Computed values

## Rh(111) (clean surface), Br atom (bonded to Si, and to Rh of the surface; one of 3 alike) of intact adsorbed SiBr4, adsorption density 1.01 nm⁻²
PBEsol ΔSCF on r2SCAN+rVV10 geometries results
remark: its lab check passed, but had no case like this; at best metastable, as a reacted form is lower
Br 3d5/2 core-level binding energy relative to EF (calibrated against one experimental peak): 70.16 eV